First-principles data

According to LDA, TiO₂ in the rutile structure with Be on 1 of the Ti sites and F on 2 of the O sites in 16 formula units (lowest-energy config. found, stress = 0, SG P1, ideal rutile axes, a ≤ b) (remark: the same calculation in r2SCAN+rVV10 missed its lab check; the rutile cell is partly reconstructed; the rutile cell can't hold a distortion that may lower it; undoped rutile TiO2 comes out much too soft) has an ω_soft (E ∥ a) of 81 cm^-1, a polar soft-mode frequency ωSM along b of 95 cm^-1, a soft-mode frequency ωs in the c direction of 98 cm^-1, an a-axis soft-mode contribution normalized to the a-axis ionic dielectric constant of 0.18, a fraction of the b-axis ionic permittivity due to the soft mode of 0.17 and a soft-mode dielectric strength normalised to the sum over all polar phonons (E ∥ c) of 0.12.
According to r²SCAN+rVV10, TiO₂ (rutile phase, 8-f.u. supercell, 1 Ti replaced with Ge) ((110)-oriented film, pseudomorphic on SnO₂, P1 symmetry, axes of the ideal rutile cell with a ≤ b) (remark: this method missed its lab check; for one orientation of the dopants; the cell is polar, so this may be a frozen ferroelectric's response; r2SCAN+rVV10 missed a lab check of how strain shifts anatase's soft mode; undoped rutile TiO2 comes out much too soft) has an ω_soft (E ∥ a) of 73 cm^-1, a polar soft-mode frequency ωSM along b of 107 cm^-1, a soft-mode frequency ωs in the c direction of 73 cm^-1, an a-axis soft-mode contribution normalized to the a-axis ionic dielectric constant of 0.12, a fraction of the b-axis ionic permittivity due to the soft mode of 0.11 and a soft-mode dielectric strength normalised to the sum over all polar phonons (E ∥ c) of 0.12.
At the r²SCAN+rVV10 level, the perovskite compound LaLuO₃ (film orientation: (001), biaxial strain: +1%, SG: P21/m, axes: pseudocubic, a ≤ b) (remark: this method missed its lab check; r2SCAN+rVV10 missed a lab check of how strain shifts anatase's soft mode) shows an ω_soft (E ∥ a) of 128 cm^-1, a polar soft-mode frequency ωSM along b of 89 cm^-1, a soft-mode frequency ωs in the c direction of 128 cm^-1, an a-axis soft-mode contribution normalized to the a-axis ionic dielectric constant of 0.19, a fraction of the b-axis ionic permittivity due to the soft mode of 0.35 and a soft-mode dielectric strength normalised to the sum over all polar phonons (E ∥ c) of 0.21.
According to LDA, TiO₂ in the rutile structure with B on 1 of the Ti sites and F on 1 of the O sites in 8 formula units (lowest-energy config. found, stress = 0, SG P1, ideal rutile axes, a ≤ b) (remark: the same calculation in r2SCAN+rVV10 missed its lab check; the cell is polar, so this may be a frozen ferroelectric's response; undoped rutile TiO2 comes out much too soft) has an ω_soft (E ∥ a) of 88 cm^-1, a polar soft-mode frequency ωSM along b of 135 cm^-1, a soft-mode frequency ωs in the c direction of 150 cm^-1, an a-axis soft-mode contribution normalized to the a-axis ionic dielectric constant of 0.15, a fraction of the b-axis ionic permittivity due to the soft mode of 0.22 and a soft-mode dielectric strength normalised to the sum over all polar phonons (E ∥ c) of 0.21.
According to PBEsol, the perovskite compound SrHfO₃ (biaxially strained (110) film, ε = +2%, Pnma structure, pseudocubic axes apc ≤ bpc) (remark: the same calculation in r2SCAN+rVV10 missed its lab check; r2SCAN+rVV10 missed a lab check of how strain shifts anatase's soft mode) has an ω_soft (E ∥ a) of 206 cm^-1, a polar soft-mode frequency ωSM along b of 206 cm^-1, a soft-mode frequency ωs in the c direction of 116 cm^-1, an a-axis soft-mode contribution normalized to the a-axis ionic dielectric constant of 0.15, a fraction of the b-axis ionic permittivity due to the soft mode of 0.15 and a soft-mode dielectric strength normalised to the sum over all polar phonons (E ∥ c) of 0.30.
According to r²SCAN+rVV10, perovskite CaTiO₃:Hf (3 Hf_Ti per 8 f.u.) (one SQS supercell relaxed to zero stress, P1 symmetry, pseudocubic a ≤ b ≤ c) (remark: this method missed its lab check; the cell is polar, so this may be a frozen ferroelectric's response) has an ω_soft (E ∥ a) of 106 cm^-1, a polar soft-mode frequency ωSM along b of 216 cm^-1, a soft-mode frequency ωs in the c direction of 84 cm^-1, an a-axis soft-mode contribution normalized to the a-axis ionic dielectric constant of 0.20, a fraction of the b-axis ionic permittivity due to the soft mode of 0.17 and a soft-mode dielectric strength normalised to the sum over all polar phonons (E ∥ c) of 0.31.
According to PBEsol, Ruddlesden-Popper Sr₂TiO₄ with Sr-site Ca substitution (x = 1/4 per formula unit) (stress-free, space group Cm, the ideal Ruddlesden-Popper cell's axes a ≤ b) (remark: the same calculation in r2SCAN+rVV10 missed its lab check; the cell is polar, so this may be a frozen ferroelectric's response) has an ω_soft (E ∥ a) of 130 cm^-1, a polar soft-mode frequency ωSM along b of 132 cm^-1, a soft-mode frequency ωs in the c direction of 218 cm^-1, an a-axis soft-mode contribution normalized to the a-axis ionic dielectric constant of 0.33, a fraction of the b-axis ionic permittivity due to the soft mode of 0.13 and a soft-mode dielectric strength normalised to the sum over all polar phonons (E ∥ c) of 0.21.
At the r²SCAN+rVV10 level, anatase TiO2 with 1 Ca for Ti and 2 Ta for Ti in 16 formula units (lowest arrangement found, stress-free, space group P1, the ideal anatase cell's axes a ≤ b) (remark: this method missed its lab check; the cell is polar, so this may be a frozen ferroelectric's response) shows an ω_soft (E ∥ a) of 149 cm^-1, a polar soft-mode frequency ωSM along b of 212 cm^-1, a soft-mode frequency ωs in the c direction of 307 cm^-1, an a-axis soft-mode contribution normalized to the a-axis ionic dielectric constant of 0.12, a fraction of the b-axis ionic permittivity due to the soft mode of 0.16 and a soft-mode dielectric strength normalised to the sum over all polar phonons (E ∥ c) of 0.19.
According to LDA, perovskite AgNbO3 (stress-free, space group P21/c, pseudocubic axes a ≤ b ≤ c) (remark: the same calculation in r2SCAN+rVV10 missed its lab check) has an ω_soft (E ∥ a) of 91 cm^-1, a polar soft-mode frequency ωSM along b of 91 cm^-1, a soft-mode frequency ωs in the c direction of 158 cm^-1, an a-axis soft-mode contribution normalized to the a-axis ionic dielectric constant of 0.12, a fraction of the b-axis ionic permittivity due to the soft mode of 0.12 and a soft-mode dielectric strength normalised to the sum over all polar phonons (E ∥ c) of 0.14.
At the PBEsol level, TiO₂ anatase ((001) film, -1% epitaxial strain, I41/amd phase, ideal anatase axes, a ≤ b) (remark: the same calculation in r2SCAN+rVV10 missed its lab check; r2SCAN+rVV10 missed a lab check of how strain shifts anatase's soft mode) shows an ω_soft (E ∥ a) of 243 cm^-1, a polar soft-mode frequency ωSM along b of 243 cm^-1, a soft-mode frequency ωs in the c direction of 322 cm^-1, an a-axis soft-mode contribution normalized to the a-axis ionic dielectric constant of 0.73, a fraction of the b-axis ionic permittivity due to the soft mode of 0.73 and a soft-mode dielectric strength normalised to the sum over all polar phonons (E ∥ c) of 1.
At the PBEsol level, a (110) superlattice of perovskite SrTiO3 and BaTiO3 (1 and 1 cation planes in turn, stress-free, space group Pm, pseudocubic axes a ≤ b) (remark: the same calculation in r2SCAN+rVV10 missed its lab check; the cell is polar, so this may be a frozen ferroelectric's response; omits the quantum motion that keeps real SrTiO3 non-polar) shows an ω_soft (E ∥ a) of 94 cm^-1, a polar soft-mode frequency ωSM along b of 94 cm^-1, a soft-mode frequency ωs in the c direction of 84 cm^-1, an a-axis soft-mode contribution normalized to the a-axis ionic dielectric constant of 0.17, a fraction of the b-axis ionic permittivity due to the soft mode of 0.17 and a soft-mode dielectric strength normalised to the sum over all polar phonons (E ∥ c) of 0.65.
According to r²SCAN+rVV10, (Mg, Ta) co-doped anatase TiO₂ (4 Mg_Ti + 8 Ta_Ti in 12 f.u.) (stress-free P1̄ cell, most stable atomic arrangement found, axes from the ideal anatase unit cell (a ≤ b)) (remark: this method missed its lab check) has an ω_soft (E ∥ a) of 77 cm^-1, a polar soft-mode frequency ωSM along b of 132 cm^-1, a soft-mode frequency ωs in the c direction of 345 cm^-1, an a-axis soft-mode contribution normalized to the a-axis ionic dielectric constant of 0.14, a fraction of the b-axis ionic permittivity due to the soft mode of 0.25 and a soft-mode dielectric strength normalised to the sum over all polar phonons (E ∥ c) of 0.11.